Computed values

compound & space group & system & method & remark & result \\
\hline
non-crystalline In–Ga–Zn oxide with [In]:[Ga]:[Zn] = 3:1:1 & - & In atom (bonded to 4 O; to 5 O without the defect; 2.70 Å from the defect) at an O vacancy (charge +2; the missing O was bonded to 3 In and 1 Ga; nearest metals Ga at 2.1 Å, In at 2.5 Å, In at 2.5 Å, In at 2.7 Å and In at 3.3 Å) & LAK on r2SCAN geometries & such values missed their lab check, which had only other elements; a learned potential made the glass & nuclear quadrupole interaction constant C_Q(¹¹⁵In) 260 MHz \\
protonolysis reaction BCl$_3$(g) + HI(g) → BCl$_2$I(g) + HCl(g) & - & - & ωB97M-V//ωB97X-D3(BJ) & this method missed its lab check on activation energies & enthalpy of activation at 298 K (singlet pathway, from separated reactants) 108.7 kJ/mol \\
gas-phase dissociative electron attachment e⁻ + MoO2(NMe2)2 → MoO(NMe2)2 + O⁻ & - & - & r2SCAN-D4//ωB97X-D3(BJ) & not checked against measurements & thermochemical threshold E$_{th}$(0 K) 5.57 eV \\
PbZrO3 & Pbam & Ag on Pb's site, on the 4h site with 8 O neighbours at a mean 2.73 Å & G₀W₀@r2SCAN + r2SCAN relaxation energies & less sure for a partly filled d or f shell; a charge may not be stable; the host's gap is unsure; not converged with the cell's size; not checked against measurements & trap level E$_t$ − E$_v$ (-3/-1) 3.80 eV \\
the gas-phase dissociation CF3CH2CHF2 → CHF2CH2 + CF3 & - & parent molecule: 1,1,1,3,3-pentafluoropropane & PBE0-D3(BJ)//ωB97X-D3(BJ) & not checked against measurements & BDE(0 K) 4.06 eV \\
Si(100)-(2×1), with one H on each dimer atom & - & band of the antisymmetric Al-C stretch of CH3 bonded to Al (mixed with the rock of CH3 bonded to Al; one mode per cell) at the reacting site after the step Si-H* + AlMe3 → Si-AlMe2* + CH4, 1.2 nm² cell & rev-vdW-DF2 & not checked against measurements; the product may have lower forms & IR band intensity per simulation cell (electric field along the surface normal) 0.1 km/mol \\
α-cristobalite SiO$_2$(101) surface with a single-silanol density of 4.9 nm⁻² & - & reaction O-SiH(NMe2)2* + H → O-SiH(NMe2)* + HNMe2 (ligand's removal by a hydrogen atom; following O-H* + SiH(NMe2)3 → O-SiH(NMe2)2* + HNMe2; the grafted Si is bonded to one O of the surface), 1.63 nm² surface cell & HSE06-D3(BJ)//r2SCAN+rVV10 with a CCSD(T) cluster correction & not checked against measurements & E$_{ads}$ before reaction (negative = bound) 0.00 eV; ΔE$_{rxn}$ from the separated reactants to the separated products 0.36 eV \\
[Fe(C$_6$H$_5$O$_7$)(H$_2$O)$_3$] in water & - & octahedral, sextet, ligand bound by 1 alcohol O and 2 carboxyl O, protonated at carboxyl O; ligand, in any protonation state: citrate & B3LYP-D4/C-PCM with no outer waters & - & bond length from Fe to the ligand's alcohol O 1.906 Å; shortest Fe–ligand bond distance among the carboxyl O donors 1.975 angstrom; Fe–O(ligand carboxyl) bond length (max.) 2.012 angstrom; shortest Fe–O$_w$ bond distance 2.114 angstrom; longest Fe–O(aqua) distance 2.141 angstrom \\
low-density a-InGaZnO$_4$ model with ρ = 4.75 g·cm⁻³ & - & Zn atom (bonded to 5 O at 1.91 to 2.35 Å), quenched sample no. 8, free of defects & LAK on r2SCAN geometries & such values missed their lab check; a learned potential made the glass & ⁶⁷Zn quadrupolar coupling constant C_Q -33.5 MHz \\
tetragonal Al$_3$Ti & I4/mmm, No. 139 & hydrogen diffusing interstitially, tunneling neglected, along the fastest diffusion direction, which lies in the (001) plane & PBEsol + harmonic transition-state theory on rescaled r2SCAN geometries and vibrations & not checked against measurements & log₁₀[D(100 °C)/(m² s⁻¹)] -12.5; log₁₀[D(400 °C)/(m² s⁻¹)] -9.6; log₁₀[D(800 °C)/(m² s⁻¹)] -8.4; diffusion activation energy Q (from the slope of the Arrhenius plot at 400 °C) 0.46 eV; log10 of the diffusion pre-exponential factor D$_0$ (m²/s) at 400 °C -6.2 \\
non-crystalline In–Ga–Zn oxide with [In]:[Ga]:[Zn] = 1:1:2 & - & Zn atom (bonded to 4 O at 1.96 to 2.15 Å), quenched sample no. 2, free of defects & LAK on r2SCAN geometries & such values missed their lab check; a learned potential made the glass & ⁶⁷Zn quadrupolar coupling constant C_Q 19.2 MHz \\
aqueous cleavage of the Si-Cl bond of Si(OSiH3)2(OH)-Cl (a cluster model of SiO2 with leftover Cl) by water (helped by HF) & - & plus 3 explicit H2O, etchant conc. 1 M, proceeding associatively & r2SCAN-D4/SMD//B3LYP-D4 & this method missed its lab check & ΔG‡ at 25 °C (maximum rise in G from the reactants or any prior minimum) 43.4 kJ/mol; base-10 logarithm of the per-bond Eyring rate in s⁻¹ at 25 °C and an etchant concentration of 1 mol L⁻¹ 5.2 \\
a free-standing (100) film of 6 cation layers cut from θ (C2/m) Al2O3 & - & indexed on a 11.8 × 2.9 × 5.6 Å cell, at -2% biaxial strain, bare & one-shot HSE06 on r2SCAN+rVV10 orbitals and geometries & not checked against measurements & surface energy σ (mean of both faces, relative to the equally strained crystal) 0.59 J m⁻²; energy relative to the bulk α (corundum, R-3c) phase without strain 163.4 meV per cation; energy of the equally strained crystal that it was cut from relative to the bulk α (corundum, R-3c) phase without strain 67.9 meV per cation \\
β-Si$_3$N$_4$ & P6$_3$/m, No. 176 & Rh$_{i}$, lowest-energy configuration for each charge state & DFT (r2SCAN) & the supercell may bias an open shell's anisotropy; not checked against measurements & formation energy sensitivity to equibiaxial tensile strain in the (001) plane for the defect with charge 0, ∂E$_{form}$/∂ε -56 meV/%; strain derivative of the defect formation energy for uniaxial stress along [100] (tensile strain positive), charge state 0, minimum over defect orientations -49 meV/%; highest slope of formation energy vs. tensile strain among defect orientations, uniaxial stress along [100], charge 0 18 meV/% \\
ferroelectric orthorhombic (Pca2_1) Hf$_{0.75}$Zr$_{0.25}$O$_2$ with 3.12% uncompensated oxygen vacancies (per O site) & - & stress-free, single Hf$_{24}$Zr$_8$O$_{62}$ special quasirandom structure, lowest-barrier path found without constraints for polarization reversal in 32 formula units & r2SCAN+rVV10 & - & average volume per cation in the transition-state structure 32.90 Å^3; calculated E$_{gap}$ (at the transition state) 1.82 eV \\
(0001) face of ruthenium with 25% of its hcp hollows filled by oxygen in a 2×2 superstructure & - & Mo atom (bonded to 6 F, and to O of the surface) of intact adsorbed MoF6, at a coverage of 0.99/nm² & r2SCAN on r2SCAN+rVV10 geometries & partly dissociated, with a bond stretched by over 18% & atoms-in-molecules (AIM) charge on Mo in the ground state 2.70 e; atoms-in-molecules (AIM) charge on Mo with the core vacancy present and its charge counted 2.27 e; Bader electrons gained by the adsorbate upon core-hole creation (overestimates the charge transfer) 1.22 \\
cubic ScAl$_3$ & Pm$\bar{3}$m, No. 221 & glide on (111) with slip vector 1/6[11$\bar{2}$], interplanar spacing 2.36 Å at the slip plane & DFT (r2SCAN) & not checked against measurements & γ$_{usf}$ with in-plane atomic positions held fixed and relaxation along the plane normal 621 mJ/m²; normalised shear displacement at the peak of the γ-line, out-of-plane relaxation only 0.74; ideal shear strength (atoms relaxed only normal to the slip plane) 7.91 GPa; γ-surface energy at the full slip vector, atoms relaxed only perpendicular to the slip plane 571 mJ/m² \\
polar orthorhombic (Pca21) ZrO$_2$ & - & (111) film, biaxial in-plane strain of -2% & DFT (PBEsol) & not checked against measurements & unit-cell parameter a 5.210 angstrom; b-axis lattice constant 5.016 angstrom; unit-cell edge c 5.039 angstrom \\
Ge(100)-(2×1) with 0.5 ML OH and 0.5 ML H, one of each per dimer, every OH on the same side of the dimer row & - & reaction O-H* + MoO2Cl2 → O-MoO2Cl* + HCl (first ligand exchange), 1.28 nm² surface cell & HSE06-D3(BJ)//r2SCAN+rVV10 with a CCSD(T) cluster correction & not checked against measurements & energy cost of desorbing the gaseous product from the surface 0.23 eV \\
amorphous In-Zn oxide (In:Zn = 5:1) & - & In atom (bonded to 5 O at 1.99 to 2.28 Å), defect-free, quenched sample 1 & r2SCAN with semicore states & such values missed their lab check, which had only other elements; a learned potential made the glass; the sign means little, as η is near 1 & nuclear quadrupole interaction constant C_Q(¹¹⁵In) 317 MHz \\
gas-phase reaction MoO2F2 → MoOF2 + O & - & - & r2SCAN-D4//PBE0-D3(BJ) & not checked against measurements & Δ$_r$H(298 K) 652.1 kJ/mol \\
one Sc atom on free-standing monolayer h-BN with a divacancy & - & at the transition state for passing through & r2SCAN+rVV10 & - & distortion energy of the sheet 1.08 eV \\
HfZrO4 & Pc & interstitial N, polar orthorhombic phase, Hf and Zr in alternate (001) planes, charge +2, spin 1/2, about C1 symmetry, nucleus: Hf with 7 O at 1.97 to 2.27 Å and 1 N at 2.37 Å, 2.37 Å from the atom with the most spin & DD-PBE0 on HSE06 geometries & - & ∫(ρ↑ − ρ↓) dV over the atom's Voronoi cell 0.015 electrons \\
the gas-phase reaction NbCl4(OSiMe3) → NbCl4 + OSiMe3 & - & - & r2SCAN-D4//PBE0-D3(BJ) & not checked against measurements & DH_298 (bond dissociation enthalpy) 391.9 kJ/mol \\
orthorhombic NiSi & Pnma, No. 62 & cobalt diffusion by exchange with a vacancy, substitutional on the Si site, paired with a Si vacancy, b < a < c setting & PBEsol on r2SCAN geometries & not checked against measurements & impurity–vacancy binding energy (positive if attractive) -0.15 eV \\
cubic diamond (C) & - & Hg$_{C}$, N↑ − N↓ equivalent to 1 μB at q = -1 and 0 μB at q = -2 & DD-r2SCAN & - & ΔQ (-1/-2) 0.85 amu^½ Å; largest atom displacement on changing charge state, -1/-2 0.05 angstrom \\
an adlayer of MeCp on Rh(211) & - & 1.78 nm² cell & rev-vdW-DF2 & - & work function at a coverage of 2.2 per nm² 3.84 eV; Δq$_{Bader}$ per adsorbate (mean, negative for electron gain) at 2.2 nm⁻² -0.24 e; work function at a coverage of 2.8 per nm² 3.75 eV; Δq$_{Bader}$ per adsorbate (mean, negative for electron gain) at 2.8 nm⁻² -0.26 e; work function at a coverage of 3.4 per nm² 3.56 eV; Δq$_{Bader}$ per adsorbate (mean, negative for electron gain) at 3.4 nm⁻² -0.30 e \\
4-layer WS$_2$ homostructure with AbA CaC AcA CbC interlayer registry & - & atomic planes listed from the bottom, A/B/C for anions and a/b/c for cations & rev-vdW-DF2 & not checked against measurements & lattice parameter fixed to that of the isolated monolayer 3.170 angstrom; per-interface interlayer cohesive energy 22.61 meV/Å^2; ΔV (top vacuum − bottom vacuum) 0.0 mV; out-of-plane polarization P_2D (positive upward) 0.000 pC/m \\
dissociation of adsorbed CH$_3$NCCH into adsorbed CH$_2$NCCH and H on the Al/Co-terminated CoAl(110) surface & - & - & rev-vdW-DF2 & this method missed its lab check & E$_a$ from the adsorbed reactant 0.73 eV \\
amorphous In-Ga-Zn oxide (In:Ga:Zn = 1:1:4) & - & O atom (neighbours Ga at 1.90 Å (which has 5 O), In at 2.10 Å (6 O), Zn at 2.11 Å (4 O), Zn at 2.20 Å (4 O); 2.79 Å from the defect) at an O vacancy (charge 0; the missing O was bonded to 1 Ga and 3 Zn; nearest metals Zn at 1.5 Å, Ga at 1.6 Å, Zn at 2.2 Å, Zn at 2.6 Å and Zn at 2.8 Å) & LAK with a full core hole on r2SCAN geometries & such values missed their lab check; a learned potential made the glass; includes a lasting rearrangement of the glass & defect-induced shift of the same atom's O K-edge onset -0.14 eV; shift of the intensity-weighted mean energy of the O K-edge absorption vs. the same atom with the defect absent -0.25 eV \\
the aqueous cleavage of the Si-O bond of Si(OH)3-OH by water & - & 3 further explicit waters, in pure water, associative path & r2SCAN-D4/SMD//B3LYP-D4 & this method missed its lab check; in ωB97M-V/SMD it lies below a neighboring minimum, so is no barrier from that side & ΔG$_{TS1}$ relative to the sum of the isolated reactants (Si–O bond making, T = 25 °C) 54.2 kJ/mol; ΔG(TS2, 2 H transfers) vs. separated reactants at 25 °C 73.9 kJ/mol; TS3 Gibbs energy vs. free reactants (2 H transfers, 25 °C) 73.8 kJ/mol \\
a free-standing (100) film of 8 cation layers cut from rock salt (Fm-3m) MgO & - & 2×2 cell, with 2 × (O replaced by 2 F) on each face per 35 Å² cell & r2SCAN on r2SCAN+rVV10 geometries & not checked against measurements & surface energy σ (mean of both faces, relative to the crystal and free HF and H2O at 0 K) -0.59 J m⁻²; energy relative to the bulk rock salt (Fm-3m) phase and free HF and H2O at 0 K -81.2 meV per cation; oxygen-to-fluorine substitution energy of the bare film per O replaced by 2 F (reactant HF, byproduct H$_2$O, negative if favorable) -1.850 eV; abs(E$_{vac}$(top face) − E$_{vac}$(bottom face)) 0.01 eV \\